First-principles data

formula; space group; system; method; remark; result
indium gallium zinc oxide; No. 160; Er-on-Ga substitution (ErGa), ordered model, neutral, 1e20 defects/cm³; PBEsol (partly with r²SCAN force constants) + T-matrix and Boltzmann transport; "the same calculation in r2SCAN missed its lab check; the real, disordered material conducts heat much less well"; lattice thermal conductivity along the c axis at room temperature 14.6 W m-1 K-1
wurtzite aluminum nitride; -; Zr-on-Al substitution (ZrAl), charge -1, 2 unpaired electrons, no free-carrier scattering, 1e20 defects/cm³; PBEsol (partly with r²SCAN force constants) + T-matrix and Boltzmann transport; "the same calculation in r2SCAN missed its lab check on dopants that give free carriers; the defect's scattering is probably a little low; leaves out scattering by the defect's spin or reorientation; from a small supercell, whose images affect the defect strongly"; "in-plane (⊥ c) lattice thermal conductivity at room temperature 104 W m-1 K-1; lattice thermal conductivity along the c axis at room temperature 105 W m-1 K-1"
3C-silicon carbide; No. 216; Ti-on-C substitution (TiC), charge +1, 1 unpaired electron, Ti relaxed off the site, like an interstitial beside a vacancy, no free-carrier scattering, 1e20 defects/cm³; PBEsol (partly with r²SCAN force constants) + T-matrix and Boltzmann transport; "the same calculation in r2SCAN missed its lab check on dopants that give free carriers; the defect's scattering is probably a little low; leaves out scattering by the defect's spin or reorientation; may not be converged in the phonon mesh; from a small supercell, whose images affect the defect strongly; sensitive to a small gap between the defect's levels"; "lattice thermal conductivity κL at room temperature for a boundary mean free path of 20 nm 24.0 W m-1 K-1; lattice thermal conductivity κL at room temperature for a boundary mean free path of 100 nm 44.5 W m-1 K-1; lattice thermal conductivity κL at room temperature for a boundary mean free path of 1000 nm 72.3 W m-1 K-1"
rutile stannic oxide; No. 136; Li interstitial (Li_i), charge +1, no free-carrier scattering, 1e20 defects/cm³, averaged over directions; r²SCAN + T-matrix and Boltzmann transport; "this method missed its lab check on dopants that give free carriers; the defect's scattering is probably a little low"; "lattice thermal conductivity κL at room temperature for a boundary mean free path of 20 nm 10.8 W m-1 K-1; lattice thermal conductivity κL at room temperature for a boundary mean free path of 100 nm 20.1 W m-1 K-1; lattice thermal conductivity κL at room temperature for a boundary mean free path of 1000 nm 31.5 W m-1 K-1"
β-Si3N4; P63/m; interstitial C, charge -2, no free-carrier scattering, 1e20 defects/cm³, averaged over directions; r²SCAN + T-matrix and Boltzmann transport; "this method missed its lab check on dopants that give free carriers; the defect's scattering is probably a little low; this method makes the pure crystal's conductivity far too high"; "lattice thermal conductivity κL at room temperature for a boundary mean free path of 20 nm 17.3 W m-1 K-1; lattice thermal conductivity κL at room temperature for a boundary mean free path of 100 nm 32.2 W m-1 K-1; lattice thermal conductivity κL at room temperature for a boundary mean free path of 1000 nm 52.5 W m-1 K-1"
monoclinic gallium(III) oxide; -; Fe interstitial (Fe_i), charge +3, 5 unpaired electrons, no free-carrier scattering, 1e20 defects/cm³, averaged over directions; PBEsol (partly with r²SCAN force constants) + T-matrix and Boltzmann transport; "the same calculation in r2SCAN missed its lab check on dopants that give free carriers; the defect's scattering is probably a little low; leaves out scattering by the defect's spin or reorientation; rough, as a distortion around the defect is nearly unstable"; "lattice thermal conductivity κL at room temperature for a boundary mean free path of 20 nm 4.21 W m-1 K-1; lattice thermal conductivity κL at room temperature for a boundary mean free path of 100 nm 6.00 W m-1 K-1; lattice thermal conductivity κL at room temperature for a boundary mean free path of 1000 nm 8.68 W m-1 K-1"
zinc-blende GeSi; F-43m; Ir on Ge's site, ordered model, neutral, 1 unpaired electron; r²SCAN + T-matrix and Boltzmann transport; "this method missed its lab check; leaves out scattering by the defect's spin or reorientation; rough, as it's largely extrapolated to long waves; the real, disordered material conducts heat much less well"; kL (300 K, defect conc. 1e21 cm⁻³) 9.57 W m-1 K-1
ZB indium(III) phosphide; -; B-on-P substitution (BP), neutral, 2 unpaired electrons, 1e20 defects/cm³; PBEsol (partly with r²SCAN force constants) + T-matrix and Boltzmann transport; "the same calculation in r2SCAN missed its lab check; leaves out scattering by the defect's spin or reorientation; rough, as its electronic state depends on the k-points; sensitive to a small gap between the defect's levels"; "phonon thermal conductivity at room temperature with the defect's mass mismatch but unchanged force constants 48.0 W m-1 K-1; κ_lat at room temperature with the defect modeled as a pure force-constant perturbation 21.2 W m-1 K-1"
ZB indium(III) arsenide; -; Ni-on-In substitution (NiIn), neutral, 3 unpaired electrons; PBEsol (partly with r²SCAN force constants) + T-matrix and Boltzmann transport; "the same calculation in r2SCAN missed its lab check; leaves out scattering by the defect's spin or reorientation; the change in the bonds probably reaches beyond the atoms calculated; from a small supercell, whose images affect the defect strongly; the host's gap nearly or wholly closes in this functional; sensitive to a small gap between the defect's levels"; "phononic thermal conductivity at room temperature with 1 × 10¹⁷ defects per cubic centimeter 20.8 W m-1 K-1; kL (300 K, defect conc. 1e18 cm⁻³) 20.6 W m-1 K-1; phonon thermal conductivity at room temperature and a defect density of 1 × 10¹⁹ cm⁻³ 19.4 W m-1 K-1; phonon thermal conductivity at room temperature and a defect density of 1 × 10²⁰ cm⁻³ 13.7 W m-1 K-1; kL (300 K, defect conc. 1e21 cm⁻³) 6.27 W m-1 K-1"
c-indium(III) oxide; -; C interstitial (C_i), charge +4, no free-carrier scattering, 1e20 defects/cm³; HSE06 (partly with r²SCAN force constants) + T-matrix and Boltzmann transport; "the same calculation in r2SCAN missed its lab check on dopants that give free carriers; the defect's scattering is probably a little low"; "lattice thermal conductivity κL at room temperature for a boundary mean free path of 20 nm 2.87 W m-1 K-1; lattice thermal conductivity κL at room temperature for a boundary mean free path of 100 nm 4.07 W m-1 K-1; lattice thermal conductivity κL at room temperature for a boundary mean free path of 1000 nm 6.31 W m-1 K-1"